Calculated properties

Crystal, Symmetry, System, Method, Remark, Result
reaction Cu(P(CH3)3)(acac)(g) + 1/2 [Al(N(CH3)2)3]2(g) → Cu(s) + Al(N(CH3)2)2(acac)(g) + P(CH3)3(g) + CH3NCH2(g) + 1/2 H2(g), -, acac: acetylacetonate, r2SCAN+rVV10//rev-vdW-DF2, "this method missed its lab check, putting depositions too far uphill", "electronic energy of reaction 0.31 eV; ΔrG at 200 °C, pi = 1 bar for every gas -1.38 eV; ΔrG at 300 °C, pi = 1 bar for every gas -1.68 eV; ΔrG at 400 °C, pi = 1 bar for every gas -1.98 eV"
monoclinic HfO2, -, "lutetium replacing hafnium neighboring tantalum replacing hafnium, charge +1, spin 1/2, about C1 symmetry, nucleus: O with 3 Hf at 2.06 to 2.16 Å, 2.65 Å from the atom with the most spin", r2SCAN on HSE06 geometries, "the sign means little, as η is near 1", electric quadrupole interaction constant eQV_zz/h of O-17 -1.29 MHz
"Pd cluster with 4 atoms on θ-TaN(0001), the next N sites being fully occupied by NH", -, "lowest-energy structure found, unreacted with the surface", r2SCAN+rVV10, this method missed its lab check; the program warned about an electronic state; the slab's magnetism may be an artefact; this method wrongly makes the bulk metal magnetic; an idealized termination, formation energy per metal atom (reference: bulk metal) 2.07 eV
In-Ga-O in the amorphous phase (In:Ga at. ratio 3:1), -, "O atom (bonded to 2 In and 2 Ga at 1.84 to 2.31 Å), pristine structure from quench run 6", r2SCAN meta-GGA, such values missed their lab check; a learned potential made the glass, ¹⁷O C_Q -2.13 MHz; electric field gradient asymmetry parameter 0.74
NiCp(NO) adsorbed on Si-terminated NiSi2(111) precovered with 15.6 Si per nm², -, surface cell area 1.15 nm², rev-vdW-DF2, this method missed its lab check on clean surfaces; the surface itself rearranges, adsorption energy E_ads (negative = bound) -1.40 eV; weakening of adsorption relative to the clean surface (positive if weaker) 0.14 eV
diamond-cubic Ge, -, "nitrogen on a lattice site neighboring tin on a lattice site, minimum-energy configuration at every charge state", HSE06 hybrid DFT, -, "ΔEf (q = -1, EF = E_VBM) at a hydrostatic volume change ΔV/V0 = -1.5% -73 meV; ΔEf (q = -1, EF = E_VBM) at a hydrostatic volume change ΔV/V0 = +1.5% 63 meV; formation energy shift for q = -1 at EF = EV under +2% in-plane biaxial strain on (001), energetically preferred orientation -153 meV; formation enthalpy change of the defect in charge state -1 with uniaxial loading along [110] to -1% strain, preferred orientation, Fermi energy at the valence-band edge -170 meV; formation enthalpy change of the defect in charge state -1 with uniaxial loading along [110] to +1% strain, preferred orientation, Fermi energy at the valence-band edge -101 meV"
ligand-exchange intermediate for PtHCl(CO)2(g) + SiH4(g) → PtH2(CO)2(g) + SiH3Cl(g), -, "spin singlet, Pt-Cl retained and Pt-H formed, other reacting bonds absent", PBE0-D3(BJ)//ωB97X-D3(BJ), not checked against measurements, ΔH_298 with respect to the isolated reactants -2.3 kJ/mol
"(La, P)-codoped t-Hf0.5Zr0.5O2 (P42/nmc) with dopants on 3.12% and 3.12% of cation sites, respectively", -, "stress-free, Hf15Zr15LaPO64 SQS supercell, one configuration", r2SCAN+rVV10, "the tetragonal cell is distorted, and is tetragonal only on average", effective coordination number of lanthanum 7.8; average first-shell bond length of La 2.407 Å; effective coordination number of hafnium 6.4; average first-shell bond length of Hf 2.129 Å; effective coordination number of zirconium 6.6; average first-shell bond length of Zr 2.144 Å
α-quartz GeO2, -, "fluorine replacing oxygen neighboring fluorine replacing oxygen, charge +1, spin 1/2, about C1 symmetry, nucleus: O with 2 Ge at 1.73 to 1.74 Å, 1.73 Å from the atom with the most spin", r2SCAN on HSE06 geometries, this charge is never the stable one, electric quadrupole interaction constant eQV_zz/h of O-17 -8.81 MHz; net unpaired spin inside the atomic Voronoi polyhedron 0.066 electrons
GaF3(s), R-3c, etch reaction GaF3(s) + 2 HBr(g) → GaFBr2(g) + 2 HF(g), rev-vdW-DF2//r2SCAN+rVV10, only r2SCAN+rVV10 has a lab check's verdict, overall reaction energy per removed atom 1.16 eV
α-cristobalite SiO2(101) surface with 4.9 single silanol groups/nm², -, "reaction O-Ge(OEt)3* + Se(SiMe3)2 → O-Ge(OEt)2(Se(SiMe3))* + SiMe3(OEt) (ligand swap with a co-reactant; following O-H* + Ge(OEt)4 → O-Ge(OEt)3* + EtOH; the grafted Ge is bonded to one O of the surface), 1.63 nm² supercell", RPBE//r2SCAN+rVV10, not checked against measurements, "ΔE_ads of the pre-reaction complex (negative when bound) 0.39 eV; overall reaction energy ΔE (isolated reactants → isolated products) -0.56 eV; reaction energy ΔE at the best site sampled, with reactants and products at infinite separation -0.55 eV; reaction energy from isolated reactants to adsorbed products (before desorption) -0.10 eV; E_des of the gas-phase product -0.47 eV"
near-interface N vacancy complexed with 2 H atoms at Al2O3/GaN(0001), -, "depth 6.2 Å in the GaN, N-polar (000-1) face against Al2O3, interface 2", HSE06 hybrid DFT, one site in one model, "total spin moment in charge state 0 1 μ_B; maximum Hirshfeld spin moment on a single atom (Ga), charge state 0 0.17 μ_B"
MoI4/Si-terminated Mo3Si(110) with an Cl precoverage of 7.4 nm⁻², -, surface cell area 1.35 nm², RPBE//rev-vdW-DF2, "the same calculation in rev-vdW-DF2 missed its lab check on clean surfaces; the layer rearranges into a higher form than its reference, and a lower one may exist", adsorption energy E_ads (negative = bound) 0.60 eV
h-BN, "P63/mmc, no. 194", "missing boron atom, at the measured lattice, charge 0, spin 1/2, about C2v symmetry, nucleus: N with 3 B at 1.44 to 1.45 Å, 2.38 Å from the atom with the most spin, mean of 4 alike", HSE06 hybrid DFT, "may be spin-contaminated; the sign means little, as η is near 1", CQ(¹⁴N) -0.36 MHz; asymmetry parameter η 0.98
gas-phase dissociative electron attachment e⁻ + TiH(NHMe)3 → Ti(NHMe)3 + H⁻, -, -, CCSD(T)//ωB97X-D3(BJ), not checked against measurements, reaction threshold energy from thermochemistry at 0 K 2.16 eV
B on Si's site with added H near the interface of pseudomorphic Si0.75Ge0.25 on Si(001), -, "3.4 Å deep in Si0.75Ge0.25, measured from interface 1", HSE06 hybrid DFT, one site in one model; the passivant doesn't stay bonded at the defect, total spin moment in charge state -2 0.00 μ_B
CoCl2(10-14) surface, -, "reaction Co* + N2H4(g) → Co(N2H4)* at a top Co atom (originally bonded to 5 Cl), 1.49 nm² surface cell", rev-vdW-DF2//r2SCAN+rVV10, not checked against measurements, reaction energy ΔE for taking up the ligand -1.14 eV
gas-phase ligand exchange between Sc(N(CH3)2)3 and SiH4 yielding Sc(N(CH3)2)2(SiH3) and HN(CH3)2, -, -, transition-state theory with Eckart tunneling on ωB97M-V//ωB97X-D3(BJ), not checked against measurements, "log₁₀ reaction probability per collision (100 °C, high-pressure limit) -11.1; log₁₀ reaction probability per collision (200 °C, high-pressure limit) -9.2; log₁₀ reaction probability per collision (300 °C, high-pressure limit) -8.1; log₁₀ reaction probability per collision (400 °C, high-pressure limit) -7.3"
"thermal ALD of Ni on Ni(111) from NiCl2, then chd", -, "doses: 10 Pa for 2 s then 100 Pa for 10 s, with 5 s purges, chd: 1,3-cyclohexadiene", a mean-field microkinetic model on RPBE//rev-vdW-DF2 (worse than guessing on published processes), "this model missed its lab check; growth may be false or begin too cold, as the functionals may put it too far downhill", "lower bound of the atomic layer deposition temperature window, scanned over 50–400 °C 300 °C; upper bound of the ALD temperature window, 50–400 °C scan 400 °C"
Ga-Zn-O in the amorphous phase (Ga:Zn at. ratio 5:1), -, "O atom (bonded to 2 Ga and 1 Zn; 2.63 Å from the defect) at an O vacancy holding two H (charge 0; as two H on metals; the missing O was bonded to 3 Ga; nearest metals Ga at 1.7 Å, Ga at 1.9 Å, Ga at 2.1 Å, Zn at 2.9 Å and Ga at 3.0 Å)", LAK on r2SCAN geometries, such values missed their lab check; a learned potential made the glass, ¹⁷O C_Q 5.30 MHz
2H-MoTe2, P63/mmc, Br on Te's site, HSE06 hybrid DFT, -, "r_min(Br–Mo), charge state q = 0 2.59 Å; distance of the Br atom from the lattice site, charge 0 0.18 Å; r_min(Br–Mo), charge state q = -1 2.66 Å; distance of the Br atom from the lattice site, charge -1 0.19 Å"
initially bare Si-Co-Si-trilayer-terminated CoSi2(111) after adsorption of 0.9 O per nm², -, "removal of one surface atom as SiO(g), 1.10 nm² surface cell", rev-vdW-DF2//r2SCAN+rVV10, not checked against measurements; an upper bound, "removal energy at the easiest site found, with any ligands taken from the surface 3.06 eV"
"dimerized Si(100) (2×1) with a monolayer of H, one on each dimer atom", -, "Cl atom (in Cl4HMo; bonded to Mo; 5.1 Å above the adsorbate-free surface's top heavy atom) of reacted MoOCl4 (split into Cl4Mo (on H) and O (on Si)), at a coverage of 0.85/nm²", PBEsol ΔSCF on r2SCAN+rVV10 geometries, "its lab check passed, but had no case like this; other products may be lower; less sure, as electrons probably drifted into a level that the hole pulls down", "EB(Cl 2p3/2) (adsorbate-free surface E_vac = 0, calibrated to one experimental line) 203.26 eV"
"thermal ALD of Co on Co(0001) from CoCp2, then chd", -, "doses: 10 Pa for 2 s then 100 Pa for 10 s, with 5 s purges, chd: 1,3-cyclohexadiene", a mean-field microkinetic model on optB88-vdW//rev-vdW-DF2 (worse than guessing on published processes), "this model missed its lab check; the model has no sink for the precursor's carbon, so any that stays limits growth; saturation is unsure, as dense layers rebuild the surface; self-limited growth, with solid C favoured", net growth per cycle (GPC) of Co at 100 °C 0.17 atoms/nm²
TiSi2, "Fddd, no. 70", "randomly distributed substitutional Cr on Ti sites, 11.9 per 100 lattice sites, i.e. 36% of the Ti sublattice, ferromagnetic initialization, static lattice, directionally averaged, two-current model", r2SCAN + Kubo-Greenwood on PBEsol geometries, spin mixing could raise it; this functional tends to overestimate metals' moments, residual resistivity ρ0 138 uOhm cm; residual resistivity per unit defect concentration 12 μΩ cm per % of sites
Ga replacing Si near the interface of Si4O5N2 on Si(001), -, "site with 1 N and 3 O neighbors in amorphous Si4O5N2, 1.6 Å away from interface 2", HSE06 hybrid DFT, one site in one model; shallow levels aren't counted, q for all EF within the Si band gap -1 e
PH2* → PH* + H* on the Al-terminated NiAl(100) surface, -, -, harmonic transition-state theory on optB88-vdW//rev-vdW-DF2, the same calculation in rev-vdW-DF2 missed its lab check on barriers, "log10 k_fwd (s⁻¹) at 200 °C 7.2; log10 k_fwd (s⁻¹) at 300 °C 8.2; log10 k_fwd (s⁻¹) at 400 °C 9.0; log10 of the reverse rate coefficient in s⁻¹ per surface site at 300 °C, for unit coverages of the reacting species 0.3"
"ZrN(100) surface carrying 1.2 adsorbed fluorine atoms per nm², with no adsorbates beforehand", -, "removal of one surface atom as ZrF(g), 0.84 nm² surface cell", RPBE//r2SCAN+rVV10, not checked against measurements; an upper bound, "removal energy at the easiest site found, with any ligands taken from the surface 7.51 eV"
N vacancy complexed with added fluorine near the interface of a Si3N4 film with its Si(001) substrate, -, "a-Si3N4 side of interface 1, d = 0.3 Å", HSE06 hybrid DFT, one site in one model; the carrier is trapped on other atoms nearby; the defect moves or rebonds away from this site; includes a wider rearrangement of the stack; its depth differs with its charge; not checked against measurements, "detachment energy of fluorine as a free atom, with the charge state staying at 0 6.67 eV"
AlAs (F-43m) at 6.25% Cd occupancy of the Al site (1.4×10²¹ Cd atoms per cm³), -, "periodic charge-neutral doping, pristine r2SCAN lattice constants", r2SCAN meta-GGA, the same calculation in HSE06 missed its lab check, "change in conductivity effective mass on including SOC (pristine host, rigid-band model, same hole density) 22 %"
BH2 adsorbed on Mo(321) already carrying 6.3 Br adatoms per square nanometre, -, surface cell area 1.11 nm², rev-vdW-DF2, this method missed its lab check on clean surfaces, formation energy ΔEf with respect to gaseous BH3 and H2 -2.20 eV; weakening of adsorption relative to the clean surface (positive if weaker) 0.54 eV
"aqueous conversion of [Mg(C3H3O4)(H2O)4]⁺ (octahedral, singlet, ligand bound by 2 carboxyl O, protonated at carboxyl O) to [Mg(C3H3O4)(H2O)5]⁺ (octahedral, singlet, ligand bound by 1 carboxyl O, protonated at carboxyl O)", -, "balanced by liquid water; ligand, in any protonation state: malonate", PBE0-D3(BJ)/SMD//B3LYP-D4 with no outer waters, not checked against measurements, standard Gibbs energy difference (products − reactants) at 25 °C 3.6 kJ/mol